Relaxed structures from a DFT study of C on Si's site near the interface of SiO2 on the polar faces of 4H-SiC (model 3)

They can include metastable forms and reference structures, such as a clean host or a free molecule. Learned potentials proposed many of the starting structures, and made any amorphous part.

A periodic cell (C92H8O62Si118, charge +3, net moment 1 μB), relaxed in r2SCAN:
280
Lattice="11.0972 0 0 -0.4268 11.089 0 -0.2774 0.1456 26.3739" pbc="T T T"
C 4.122 4.5 0.582
C 3.275 7.495 0.582
C 0.028 0.041 0.732
C 8.029 0.782 0.654
C 5.033 1.528 0.677
C 1.976 2.146 0.704
C 10.133 2.999 0.711
C 7.137 3.763 0.65
C 1.163 5.205 0.725
C 6.311 6.707 0.742
C 5.51 9.644 0.665
C 9.299 5.961 0.769
C 0.333 8.167 0.767
C 8.505 8.972 0.793
C 2.423 10.436 0.796
Si 3.732 2.765 1.219
Si 9.75 1.258 1.265
Si 6.742 2.031 1.288
Si 0.706 3.501 1.336
Si 8.841 4.242 1.301
Si 5.851 4.981 1.282
Si 2.87 5.74 1.256
Si 8.023 7.198 1.326
Si 5.014 7.943 1.29
Si 4.209 10.889 1.273
Si -0.111 6.447 1.351
Si 2.015 8.644 1.367
Si 10.212 9.43 1.394
Si 7.171 10.182 1.353
Si 1.581 0.529 1.627
C 3.723 2.755 3.147
C 9.732 1.268 3.189
C 6.731 2.016 3.183
C 0.754 3.486 3.214
C 8.86 4.229 3.198
C 5.862 4.974 3.178
C 2.888 5.727 3.167
C -0.092 6.453 3.234
C 8.02 7.209 3.215
C 5.014 7.936 3.188
C 2.041 8.67 3.244
C 7.17 10.155 3.228
C 4.172 10.885 3.186
C 10.178 9.418 3.269
C 1.614 0.536 3.404
Si 6.305 0.294 3.838
Si 8.438 2.505 3.827
Si 5.442 3.252 3.807
Si 2.466 3.999 3.821
Si 7.577 5.47 3.826
Si 4.589 6.211 3.821
Si 6.725 8.427 3.841
Si 3.35 1.044 3.875
Si 0.305 1.788 3.906
Si 10.562 4.733 3.851
Si 1.613 6.939 3.861
Si 9.723 7.689 3.87
Si 3.75 9.165 3.852
Si 0.763 9.877 3.945
Si 8.876 10.646 3.867
C 6.308 0.285 5.733
C 8.445 2.503 5.726
C 5.45 3.247 5.709
C 2.47 3.993 5.724
C 10.581 4.732 5.744
C 7.586 5.467 5.724
C 4.595 6.208 5.719
C 6.729 8.42 5.737
C 3.746 9.165 5.748
C 3.336 1.037 5.762
C 0.328 1.78 5.782
C 1.619 6.946 5.753
C 9.726 7.688 5.761
C 0.767 9.892 5.814
C 8.877 10.639 5.76
Si 6.734 2.011 6.347
Si 5.876 4.974 6.344
Si 1.621 0.542 6.406
Si 9.721 1.275 6.384
Si 3.752 2.763 6.364
Si 0.768 3.506 6.383
Si 8.873 4.234 6.353
Si 2.9 5.713 6.37
Si -0.086 6.458 6.385
Si 8.016 7.191 6.366
Si 5.024 7.926 6.369
Si 2.052 8.66 6.409
Si 10.152 9.405 6.415
Si 7.165 10.14 6.371
Si 4.18 10.883 6.38
C 6.733 2.009 8.231
C 3.745 2.764 8.247
C 8.881 4.24 8.236
C 5.872 4.978 8.231
C 1.615 0.544 8.3
C 9.727 1.273 8.26
C 0.771 3.507 8.272
C 2.893 5.719 8.262
C -0.082 6.47 8.276
C 8.021 7.196 8.25
C 5.018 7.925 8.259
C 2.044 8.666 8.299
C 10.154 9.412 8.306
C 7.168 10.134 8.261
C 4.171 10.88 8.264
Si 7.167 3.743 8.839
Si 11 0.049 8.94
Si 8.025 0.773 8.876
Si 5.019 1.523 8.871
Si 2.054 2.272 8.915
Si 10.157 2.994 8.879
Si 4.166 4.48 8.886
Si 1.193 5.234 8.91
Si 9.309 5.97 8.884
Si 6.319 6.702 8.873
Si 3.318 7.43 8.929
Si 8.455 8.905 8.928
Si 5.459 9.645 8.89
Si 2.469 10.387 8.926
Si 0.342 8.188 8.954
C 7.168 3.747 10.702
C 8.025 0.765 10.757
C 5.012 1.52 10.754
C 2.057 2.281 10.823
C 10.159 2.987 10.762
C 4.154 4.484 10.78
C 1.186 5.243 10.808
C 9.323 5.976 10.767
C 6.325 6.708 10.752
C 3.307 7.43 10.845
C 8.466 8.897 10.841
C 5.459 9.639 10.772
C 2.464 10.39 10.827
C -0.104 0.06 10.856
C 0.344 8.205 10.878
Si 6.734 2.017 11.299
Si 8.881 4.244 11.319
Si 5.881 4.982 11.319
Si 1.617 0.553 11.44
Si 3.78 2.768 11.448
Si 0.751 3.519 11.393
Si 8.027 7.154 11.449
Si 5.032 7.914 11.409
Si 7.167 10.131 11.405
Si 4.187 10.875 11.394
Si 9.686 1.294 11.459
Si 2.88 5.703 11.476
Si -0.087 6.475 11.469
Si 2.052 8.683 11.528
Si 10.152 9.432 11.533
C 6.736 1.991 13.11
C 8.911 4.249 13.138
C 5.864 4.985 13.135
C 1.624 0.589 13.331
C 0.731 3.534 13.279
C 5.035 7.878 13.281
C 7.16 10.109 13.277
C 4.212 10.861 13.268
C 9.654 1.316 13.44
C 3.819 2.763 13.425
C -0.07 6.481 13.38
C 8.031 7.108 13.374
C 2.874 5.678 13.452
C 2.077 8.701 13.498
C 10.158 9.46 13.495
Si 6.338 0.324 13.788
Si 0.292 1.825 13.819
Si 3.397 0.999 13.891
Si 8.288 2.665 13.898
Si 5.671 3.3 13.905
Si 2.433 3.912 13.931
Si 10.512 4.763 13.886
Si 7.543 5.27 13.898
Si 4.648 6.141 13.893
Si 6.747 8.353 13.87
Si 9.714 7.679 14.035
Si 3.863 9.149 13.999
Si 8.785 10.656 14.046
Si 1.615 6.96 14.097
Si 0.797 9.993 14.085
C 7.172 3.739 15.13
O 6.44 0.538 15.398
O 3.47 0.79 15.514
O 0.391 2.039 15.513
O 10.242 4.781 15.512
O 4.839 5.937 15.5
H 9.705 7.638 15.514
O 6.703 8.252 15.49
O 4.219 9.136 15.628
O 2.179 3.431 15.667
O 1.585 6.989 15.749
O 0.953 10.325 15.733
O 8.456 10.681 15.669
C 1.467 2.453 16.095
H 7.174 3.729 16.216
Si 5.552 8.738 16.529
Si 7.096 11.107 16.488
Si 2.408 0.193 16.563
O 1.831 1.746 17.105
Si 10.332 4.851 17.127
Si 4.715 6.042 17.108
Si 1.742 6.474 17.298
O 6.291 9.95 17.307
O 7.869 1.23 17.462
O 0.744 5.231 17.53
O 3.191 5.846 17.533
O 5.211 7.528 17.535
O 9.962 3.307 17.555
O 5.533 4.857 17.811
O 9.39 5.922 17.888
O 2.594 10.658 17.868
O 1.53 7.614 18.423
Si 7.611 1.698 18.966
O 7.051 3.212 19.059
Si 5.7 4.086 19.226
Si 9.516 6.393 19.453
Si 2.537 10.545 19.49
O 4.447 3.121 19.587
O 10.344 7.779 19.622
O 6.534 0.707 19.687
O 9.01 1.601 19.774
Si 0.809 8.178 19.776
O 1.152 9.768 19.843
O 3.823 9.639 19.874
O 8.028 6.644 19.976
O 2.999 0.939 20.138
O 10.295 5.179 20.235
O 5.865 5.19 20.393
O 5.773 7.85 20.532
Si 3.836 2.188 20.774
Si 6.659 6.533 20.811
Si 4.733 8.972 21.042
O 1.298 7.573 21.205
Si 6.285 0.624 21.296
Si 9.067 1.695 21.378
O 5.028 1.563 21.676
Si 10.332 4.536 21.729
O 5.568 10.181 21.741
O 2.928 3.088 21.754
O 9.457 3.187 21.813
O 10.138 0.656 21.997
O 7.619 1.242 21.987
O 2.871 5.746 22.105
O 3.722 8.249 22.067
O 0.702 4.269 22.332
Si 2.446 7.299 22.309
O 7.041 6.396 22.385
Si 2.299 4.31 22.586
O 9.599 5.6 22.681
O 8.723 9.627 23.243
Si 8.231 5.998 23.391
Si 9.49 11.042 23.418
O 1.995 7.587 23.886
O -0.131 10.985 24.105
O 2.673 4.222 24.191
O 8.652 7.261 24.299
Si 8.049 8.724 24.402
O 9.049 0.817 24.472
O 7.784 4.898 24.468
O 6.442 8.611 24.524
O 7.145 2.423 24.65
O 5.271 4.124 24.591
O 3.941 9.128 24.698
O 5.96 11.102 24.655
O 4.096 6.418 24.762
Si 3.17 7.731 25.036
Si 3.909 4.829 25.07
Si 7.598 0.986 25.164
Si 6.76 3.877 25.157
Si 5.381 9.676 25.172
Si 0.779 0.374 25.545
O 1.403 1.943 25.713
O 8.547 9.418 25.778
O 1.777 10.62 25.794
H 4.765 1.653 25.951
H 9.887 3.172 25.985
H 0.833 5.341 26
H 6.053 6.857 26.021
H 0.049 8.319 26.042
H 9.049 6.127 26.052

A periodic cell (C92H8O62Si118, charge +4), relaxed in r2SCAN:
280
Lattice="11.0972 0 0 -0.4268 11.089 0 -0.2774 0.1456 26.3739" pbc="T T T"
C 8.03 0.781 0.649
C 7.14 3.763 0.645
C 4.126 4.503 0.576
C 3.279 7.502 0.574
C 0.028 0.036 0.726
C 5.037 1.531 0.668
C 1.989 2.125 0.684
C 10.139 2.996 0.704
C 1.17 5.2 0.717
C 6.312 6.707 0.736
C 5.513 9.646 0.659
C 9.302 5.96 0.761
C 0.335 8.165 0.758
C 8.507 8.968 0.778
C 2.433 10.445 0.777
Si 3.74 2.774 1.215
Si 9.743 1.258 1.264
Si 6.746 2.035 1.283
Si 0.698 3.509 1.34
Si 8.838 4.244 1.298
Si 5.852 4.983 1.277
Si 2.874 5.745 1.254
Si -0.114 6.447 1.348
Si 8.02 7.198 1.321
Si 5.015 7.947 1.285
Si 7.17 10.185 1.349
Si 4.216 10.895 1.271
Si 2.011 8.641 1.367
Si 10.207 9.427 1.392
Si 1.564 0.526 1.631
C 3.724 2.755 3.141
C 9.734 1.267 3.185
C 6.732 2.016 3.178
C 0.758 3.483 3.21
C 8.863 4.228 3.194
C 5.864 4.974 3.174
C 2.89 5.729 3.163
C -0.089 6.452 3.229
C 8.022 7.208 3.21
C 5.016 7.937 3.184
C 2.043 8.673 3.239
C 7.173 10.154 3.224
C 4.174 10.886 3.182
C 10.179 9.417 3.265
C 1.616 0.534 3.402
Si 6.308 0.294 3.835
Si 8.438 2.504 3.825
Si 5.445 3.252 3.804
Si 2.47 4.001 3.82
Si 10.562 4.735 3.85
Si 7.577 5.469 3.824
Si 4.592 6.212 3.819
Si 6.726 8.426 3.838
Si 3.753 9.166 3.849
Si 3.353 1.045 3.872
Si 0.303 1.787 3.907
Si 1.615 6.938 3.86
Si 9.723 7.688 3.868
Si 0.762 9.875 3.946
Si 8.876 10.645 3.866
C 6.309 0.284 5.731
C 8.446 2.503 5.724
C 5.451 3.247 5.706
C 2.471 3.993 5.722
C 10.582 4.731 5.741
C 7.587 5.466 5.721
C 4.596 6.208 5.717
C 1.62 6.946 5.75
C 6.73 8.419 5.735
C 3.747 9.165 5.745
C 3.336 1.037 5.76
C 0.329 1.78 5.781
C 9.727 7.687 5.758
C 0.768 9.892 5.813
C 8.877 10.639 5.758
Si 6.734 2.01 6.344
Si 8.873 4.233 6.35
Si 5.877 4.973 6.341
Si 1.622 0.543 6.405
Si 9.721 1.275 6.382
Si 3.753 2.763 6.362
Si 0.769 3.506 6.381
Si 2.901 5.713 6.368
Si -0.084 6.458 6.382
Si 8.017 7.191 6.363
Si 5.025 7.925 6.367
Si 2.054 8.66 6.408
Si 10.152 9.405 6.413
Si 7.166 10.139 6.369
Si 4.181 10.883 6.378
C 6.733 2.008 8.23
C 3.745 2.764 8.246
C 8.881 4.24 8.234
C 5.872 4.978 8.23
C 8.021 7.196 8.248
C 1.615 0.544 8.3
C 9.727 1.273 8.26
C 0.771 3.507 8.271
C 2.893 5.719 8.261
C -0.082 6.47 8.274
C 5.018 7.924 8.258
C 2.045 8.666 8.297
C 10.154 9.413 8.305
C 7.168 10.134 8.26
C 4.171 10.88 8.263
Si 7.168 3.741 8.838
Si 11.001 0.048 8.941
Si 8.025 0.772 8.877
Si 5.019 1.521 8.871
Si 2.055 2.272 8.917
Si 10.158 2.993 8.879
Si 4.166 4.479 8.887
Si 1.195 5.233 8.91
Si 9.311 5.97 8.883
Si 6.321 6.701 8.874
Si 3.318 7.429 8.931
Si 8.456 8.904 8.93
Si 5.459 9.643 8.89
Si 2.47 10.386 8.927
Si 0.345 8.188 8.954
C 7.165 3.748 10.7
C 8.022 0.765 10.757
C 5.008 1.522 10.754
C 2.054 2.284 10.822
C 10.156 2.988 10.763
C 4.15 4.486 10.782
C 1.183 5.246 10.806
C 9.321 5.979 10.765
C 6.323 6.709 10.752
C 3.302 7.431 10.846
C 8.464 8.898 10.841
C 5.456 9.639 10.772
C 2.46 10.393 10.826
C -0.107 0.062 10.855
C 0.342 8.21 10.875
Si 6.727 2.021 11.306
Si 8.873 4.25 11.326
Si 5.875 4.985 11.325
Si 1.612 0.558 11.447
Si 0.745 3.527 11.403
Si 5.025 7.917 11.416
Si 7.16 10.133 11.412
Si 4.18 10.879 11.4
Si 9.678 1.298 11.47
Si 3.774 2.772 11.458
Si 2.874 5.707 11.487
Si -0.091 6.481 11.474
Si 8.021 7.158 11.458
Si 2.047 8.689 11.538
Si 10.148 9.436 11.542
C 6.735 1.991 13.114
C 8.911 4.247 13.14
C 5.864 4.985 13.139
C 1.621 0.592 13.33
C 0.727 3.54 13.28
C 5.033 7.874 13.283
C 7.158 10.105 13.278
C 4.209 10.86 13.27
C 9.652 1.316 13.441
C 3.817 2.764 13.427
C -0.07 6.492 13.369
C 8.034 7.106 13.377
C 2.87 5.676 13.454
C 2.075 8.703 13.501
C 10.157 9.463 13.495
Si 6.332 0.323 13.8
Si 0.288 1.833 13.831
Si 3.391 1.001 13.901
Si 8.279 2.675 13.917
Si 5.664 3.301 13.919
Si 10.505 4.779 13.913
Si 7.539 5.27 13.919
Si 4.641 6.14 13.91
Si 6.74 8.352 13.884
Si 2.424 3.913 13.952
Si 3.858 9.15 14.011
Si 1.608 6.962 14.113
Si 9.715 7.683 14.051
Si 0.794 10 14.098
Si 8.778 10.657 14.06
C 7.161 3.747 15.141
O 6.438 0.535 15.402
O 3.463 0.791 15.518
O 0.392 2.035 15.513
O 10.236 4.86 15.505
O 4.839 5.931 15.507
H 9.704 7.652 15.527
O 6.694 8.243 15.498
O 4.219 9.137 15.63
O 2.174 3.436 15.666
O 0.948 10.336 15.737
O 8.446 10.672 15.674
O 1.573 6.978 15.751
C 1.457 2.458 16.104
H 7.181 3.734 16.227
Si 5.545 8.732 16.544
Si 7.091 11.107 16.504
Si 2.401 0.204 16.579
O 1.827 1.756 17.111
Si 4.697 6.033 17.123
Si 10.294 4.761 17.159
Si 1.704 6.428 17.305
O 6.285 9.945 17.312
O 7.86 1.237 17.456
O 9.885 3.286 17.541
O 0.733 5.172 17.512
O 3.172 5.83 17.522
O 5.192 7.523 17.541
O 5.525 4.854 17.818
O 9.419 5.947 17.873
O 2.598 10.662 17.871
O 1.5 7.581 18.42
Si 7.639 1.721 18.961
O 7.061 3.225 19.07
Si 5.702 4.084 19.236
Si 9.519 6.395 19.434
Si 2.542 10.537 19.496
O 4.45 3.115 19.589
O 10.327 7.795 19.638
O 6.558 0.724 19.683
O 9.029 1.591 19.775
Si 0.796 8.17 19.771
O 1.158 9.757 19.834
O 3.829 9.629 19.868
O 8.027 6.63 19.964
O 3.01 0.927 20.151
O 10.307 5.204 20.245
O 5.854 5.192 20.402
O 5.782 7.85 20.533
Si 3.849 2.18 20.778
Si 6.666 6.53 20.803
Si 4.742 8.971 21.038
O 1.303 7.568 21.199
Si 6.304 0.626 21.287
Si 9.079 1.701 21.373
O 5.048 1.564 21.679
Si 10.34 4.54 21.72
O 5.576 10.183 21.735
O 2.944 3.078 21.766
O 9.457 3.195 21.813
O 10.16 0.671 22.001
O 7.639 1.23 21.996
O 2.881 5.743 22.11
O 3.731 8.249 22.07
O 0.709 4.26 22.33
Si 2.452 7.297 22.294
O 7.055 6.398 22.382
Si 2.302 4.305 22.576
O 9.621 5.593 22.702
O 8.714 9.632 23.235
Si 8.245 6 23.383
Si 9.49 11.042 23.404
O 2 7.585 23.879
O -0.13 10.96 24.102
O 2.67 4.224 24.193
O 8.657 7.263 24.302
Si 8.048 8.722 24.389
O 9.068 0.811 24.484
O 7.787 4.911 24.475
O 6.442 8.61 24.527
O 7.161 2.428 24.649
O 5.273 4.117 24.592
O 3.937 9.139 24.701
O 5.965 11.107 24.654
O 4.11 6.422 24.767
Si 3.175 7.732 25.015
Si 7.608 0.988 25.15
Si 6.766 3.882 25.144
Si 3.911 4.831 25.054
Si 5.383 9.681 25.158
Si 0.768 0.362 25.533
O 1.421 1.93 25.716
O 8.549 9.415 25.773
O 1.793 10.646 25.793
H 4.77 1.658 25.942
H 9.891 3.171 25.978
H 0.839 5.335 25.992
H 9.047 6.13 26.044
H 6.053 6.858 26.014
H 0.049 8.317 26.033

A periodic cell (C92H8O62Si118, charge +1, net moment 1 μB), relaxed in r2SCAN:
280
Lattice="11.0972 0 0 -0.4268 11.089 0 -0.2774 0.1456 26.3739" pbc="T T T"
C 4.118 4.494 0.59
C 3.273 7.484 0.589
C 0.035 0.047 0.74
C 8.03 0.784 0.662
C 5.028 1.523 0.689
C 1.96 2.173 0.736
C 10.13 3.007 0.718
C 7.133 3.763 0.659
C 1.155 5.215 0.735
C 5.508 9.643 0.671
C 9.297 5.964 0.778
C 6.311 6.707 0.751
C 0.333 8.169 0.781
C 8.509 8.976 0.809
C 2.416 10.412 0.828
Si 3.718 2.753 1.224
Si 9.766 1.259 1.266
Si 6.738 2.026 1.296
Si 0.721 3.496 1.329
Si 8.845 4.24 1.307
Si 5.848 4.979 1.289
Si 2.865 5.737 1.259
Si 8.027 7.2 1.334
Si 5.013 7.939 1.295
Si 4.192 10.883 1.276
Si -0.107 6.452 1.357
Si 2.026 8.653 1.37
Si 10.225 9.44 1.398
Si 7.173 10.181 1.36
Si 1.615 0.538 1.617
C 9.732 1.27 3.193
C 6.729 2.017 3.19
C 3.724 2.756 3.156
C 0.75 3.492 3.221
C 8.857 4.231 3.205
C 5.861 4.975 3.184
C 2.887 5.726 3.172
C -0.095 6.454 3.242
C 8.018 7.211 3.222
C 5.012 7.936 3.193
C 7.169 10.158 3.234
C 4.171 10.884 3.193
C 2.041 8.663 3.255
C 10.179 9.42 3.276
C 1.616 0.538 3.405
Si 6.304 0.293 3.841
Si 8.441 2.504 3.828
Si 5.44 3.251 3.811
Si 2.462 3.997 3.821
Si 7.578 5.469 3.828
Si 4.587 6.21 3.824
Si 6.726 8.427 3.843
Si 3.347 1.043 3.878
Si 0.312 1.788 3.901
Si 10.566 4.731 3.852
Si 1.613 6.938 3.864
Si 9.727 7.69 3.872
Si 3.747 9.164 3.855
Si 0.768 9.88 3.941
Si 8.881 10.647 3.867
C 6.307 0.288 5.739
C 8.443 2.505 5.731
C 5.449 3.249 5.715
C 2.468 3.994 5.729
C 10.577 4.733 5.749
C 7.584 5.469 5.728
C 4.593 6.21 5.724
C 6.727 8.422 5.741
C 3.335 1.038 5.768
C 0.326 1.781 5.783
C 1.616 6.945 5.759
C 9.725 7.689 5.766
C 3.745 9.166 5.753
C 0.766 9.894 5.816
C 8.875 10.641 5.762
Si 6.732 2.015 6.347
Si 5.873 4.977 6.344
Si 1.618 0.545 6.402
Si 9.719 1.278 6.381
Si 3.749 2.767 6.363
Si 0.764 3.508 6.38
Si 8.869 4.236 6.353
Si 2.895 5.715 6.369
Si -0.09 6.459 6.384
Si 8.013 7.194 6.364
Si 5.02 7.929 6.368
Si 2.047 8.662 6.407
Si 10.149 9.409 6.411
Si 7.163 10.143 6.37
Si 4.178 10.886 6.38
C 6.733 2.01 8.235
C 3.745 2.765 8.249
C 8.879 4.24 8.239
C 5.872 4.978 8.235
C 1.614 0.544 8.301
C 9.726 1.274 8.261
C 0.77 3.507 8.273
C 2.892 5.719 8.265
C -0.084 6.47 8.278
C 8.021 7.196 8.252
C 5.018 7.926 8.262
C 2.043 8.667 8.301
C 10.153 9.413 8.306
C 7.167 10.136 8.263
C 4.171 10.882 8.267
Si 7.163 3.746 8.837
Si 10.996 0.051 8.932
Si 8.022 0.776 8.871
Si 5.017 1.526 8.867
Si 2.051 2.275 8.909
Si 10.154 2.996 8.874
Si 4.163 4.484 8.882
Si 1.189 5.236 8.905
Si 9.305 5.972 8.88
Si 6.316 6.705 8.87
Si 3.315 7.433 8.924
Si 0.338 8.19 8.947
Si 8.451 8.908 8.922
Si 5.457 9.648 8.885
Si 2.466 10.39 8.92
C 7.168 3.747 10.704
C 8.024 0.766 10.756
C 5.012 1.521 10.755
C 2.057 2.281 10.822
C 10.158 2.988 10.762
C 4.155 4.484 10.781
C 1.185 5.242 10.807
C 9.322 5.976 10.767
C 6.324 6.708 10.752
C 3.306 7.43 10.845
C 8.464 8.898 10.839
C 5.459 9.64 10.772
C 2.463 10.391 10.826
C -0.105 0.06 10.854
C 0.343 8.205 10.876
Si 6.737 2.016 11.295
Si 8.884 4.242 11.315
Si 5.883 4.981 11.314
Si 1.618 0.551 11.431
Si 9.688 1.293 11.449
Si 3.781 2.767 11.44
Si 0.751 3.518 11.386
Si 8.029 7.153 11.441
Si 5.034 7.913 11.401
Si 7.169 10.13 11.398
Si 4.188 10.874 11.386
Si 2.881 5.701 11.467
Si -0.086 6.473 11.461
Si 2.051 8.681 11.519
Si 10.153 9.431 11.523
C 6.735 1.992 13.109
C 8.911 4.25 13.137
C 5.863 4.986 13.134
C 1.623 0.588 13.326
C 0.729 3.535 13.276
C 5.034 7.88 13.279
C 7.158 10.11 13.274
C 4.21 10.862 13.266
C 9.652 1.316 13.436
C 3.818 2.764 13.424
C -0.07 6.483 13.372
C 8.03 7.11 13.371
C 2.872 5.678 13.451
C 2.076 8.7 13.496
C 10.157 9.461 13.491
Si 6.338 0.324 13.78
Si 0.29 1.825 13.809
Si 3.396 1 13.883
Si 8.292 2.666 13.893
Si 5.672 3.301 13.9
Si 2.43 3.911 13.924
Si 10.512 4.768 13.891
Si 7.546 5.27 13.893
Si 4.647 6.141 13.884
Si 6.748 8.352 13.861
Si 9.716 7.678 14.027
Si 3.861 9.149 13.99
Si 8.786 10.656 14.036
Si 1.612 6.957 14.091
Si 0.795 9.991 14.076
C 7.173 3.737 15.127
O 6.434 0.532 15.395
O 3.467 0.792 15.51
O 0.393 2.026 15.505
O 10.254 4.813 15.508
O 4.835 5.942 15.496
H 9.707 7.643 15.507
O 6.702 8.252 15.485
O 4.217 9.136 15.625
O 2.173 3.427 15.667
O 1.587 6.983 15.746
O 0.952 10.322 15.73
O 8.454 10.679 15.664
C 1.458 2.45 16.092
H 7.19 3.725 16.212
Si 5.551 8.738 16.519
Si 7.094 11.105 16.479
Si 2.404 0.197 16.554
O 1.824 1.74 17.105
Si 10.323 4.787 17.14
Si 4.709 6.044 17.102
Si 1.727 6.452 17.291
O 6.291 9.947 17.302
O 7.864 1.225 17.456
O 0.745 5.207 17.528
O 3.189 5.846 17.534
O 5.21 7.529 17.531
O 9.946 3.295 17.58
O 5.531 4.86 17.807
O 9.416 5.93 17.878
O 2.597 10.659 17.858
O 1.523 7.599 18.419
Si 7.627 1.706 18.957
O 7.059 3.217 19.059
Si 5.706 4.088 19.219
Si 9.527 6.389 19.435
Si 2.543 10.542 19.478
O 4.453 3.122 19.581
O 10.344 7.785 19.628
O 6.536 0.722 19.679
O 9.014 1.579 19.778
Si 0.813 8.171 19.773
O 1.161 9.763 19.833
O 3.83 9.636 19.863
O 8.035 6.64 19.963
O 3.006 0.936 20.129
O 10.306 5.197 20.248
O 5.867 5.195 20.386
O 5.788 7.853 20.528
Si 3.837 2.189 20.767
Si 6.672 6.532 20.804
Si 4.741 8.971 21.035
O 1.308 7.576 21.204
Si 6.289 0.631 21.287
Si 9.07 1.689 21.381
O 5.027 1.563 21.671
O 2.928 3.091 21.742
Si 10.336 4.537 21.731
O 5.573 10.186 21.724
O 9.461 3.187 21.798
O 10.135 0.653 22.006
O 7.615 1.253 21.983
O 2.871 5.745 22.099
O 3.731 8.244 22.054
O 0.707 4.265 22.331
Si 2.453 7.299 22.314
O 7.052 6.389 22.376
Si 2.303 4.309 22.59
O 9.602 5.588 22.696
O 8.732 9.631 23.253
Si 8.231 5.994 23.4
Si 9.497 11.048 23.44
O 2.002 7.591 23.882
O -0.128 11.003 24.113
O 2.682 4.218 24.186
O 8.652 7.263 24.294
Si 8.053 8.729 24.413
O 9.034 0.826 24.467
O 7.775 4.893 24.467
O 6.446 8.612 24.521
O 5.27 4.13 24.595
O 7.131 2.421 24.656
O 3.952 9.115 24.693
O 5.96 11.098 24.66
O 4.085 6.413 24.759
Si 3.907 4.826 25.088
Si 3.167 7.731 25.054
Si 7.592 0.987 25.18
Si 6.754 3.875 25.174
Si 5.383 9.672 25.187
Si 0.814 0.384 25.556
O 1.371 1.958 25.702
O 8.546 9.42 25.785
O 1.754 10.56 25.788
H 4.758 1.649 25.963
H 9.887 3.175 25.993
H 0.826 5.354 26.01
H 6.052 6.855 26.029
H 9.051 6.128 26.063
H 0.055 8.327 26.057
